DFT results

r²SCAN on HSE06 geometries run on diamond cubic Si in Fd-3m, no. 227, substitutional Pt (Pt_Si), charge +1, spin 1/2, about C3v symmetry, nucleus: Si with 3 Si at 2.35 to 2.38 Å and 1 Pt at 2.36 Å, 3.93 Å from the atom with the most spin, mean of 3 alike (remark: rough, as it's sensitive to the k-mesh; the isotropic part lacks core polarization) finished: ²⁹Si Fermi contact term = -5.40 MHz, anisotropic HF interaction constant b for ²⁹Si (defined by A∥ = a + 2b) = -4.06 MHz